Simulation summary

alpha-BeCl2 (Ibam), +1% biaxial strain in the (100) plane by DFT-HSE06 -> calculated energy band gap 7.94 eV
NaSbO2 (P4mm), -1% biaxial strain in the (110) plane by AM05 -> calculated minimum vertical band gap 1.330 eV